Simulation summary

gas-phase reaction InMe2(StBu) → InMe2(SH) + Me2C=CH2 by r2SCAN-D4//PBE0-D3(BJ) (remark: not checked against measurements) → ΔH^‡(298 K), single step 205.2 kJ/mol
abstraction reaction IrH(CO)4 + H → Ir(CO)4 + H2 in the gas phase by r2SCAN-D4//ωB97X-D3(BJ) (remark: the same calculation in ωB97M-V missed its lab check on activation energies; strong spin-orbit coupling is left out) → 298 K activation enthalpy for the doublet channel measured from the separated-reactant asymptote -14.1 kJ/mol
gas-phase reaction BCl2(OEt) → BCl2(OH) + C2H4 by ωB97M-V//PBE0-D3(BJ) (remark: not checked against measurements) → ΔH^‡(298 K), single step 249.6 kJ/mol, ΔG^‡ for one step at 298 K, 1 bar 247 kJ/mol, ΔG^‡ for one step at 500 K, 1 bar 246 kJ/mol, ΔG^‡ for one step at 700 K, 1 bar 244 kJ/mol
the gas-phase reaction Ir(allyl)(cod) + NH3 → Ir(NH2)(cod) + propene, cod: 1,5-cyclooctadiene by r2SCAN-D4//PBE0-D3(BJ) (remark: not checked against measurements; the saddle lies below the separated products; the barrier from the reactants' complex may be much higher) → single-step enthalpy of the transition state relative to separated reactants at 298 K 33.9 kJ/mol
gas-phase reaction Ru(C2H5)Cp(CO)2 + Si(NH2)4 → Ru(NH2)Cp(CO)2 + Si(NH2)3(CH2CH3), second reactant: a molecular model of an amino group; surface modeled: silicon nitride by PW6B95-D3(BJ)//ωB97X-D3(BJ) (remark: not checked against measurements; another of the model's groups binds in the highest saddle, which may lie too low; part of the path wasn't followed, so the barrier may be higher) → Δ‡H at 298 K (singlet PES, referenced to separated reactants) 207.9 kJ/mol
gas-phase reaction AlH2(hmds) → AlH + SiMe3(NHSiMe3), hmds: bis(trimethylsilyl)amido by ωB97M(2)//PBE0-D3(BJ) (remark: not checked against measurements) → ΔH^‡(298 K), single step 298.9 kJ/mol
gas-phase reaction CH3CH(CH3)CHC(CH3)CH3 → Hdmpd + H2, Hdmpd: 2,4-dimethyl-1,3-pentadiene by PBE0-D3(BJ) (remark: the same calculation in ωB97M-V missed its lab check on main-group barriers) → ΔH‡_298 (single step) 254.5 kJ/mol, entropy of activation at 298 K and 1 bar for a single step -7 J/(mol K)
the gas-phase reaction In(OiPr)3 + H2O → In(OH)(OiPr)2 + iPrOH by r2SCAN-D4//PBE0-D3(BJ) (remark: not checked against measurements; the saddle lies below the separated products; the reactants first form a complex; the barrier from the reactants' complex may be much higher) → single-step enthalpy of the transition state relative to separated reactants at 298 K -60.0 kJ/mol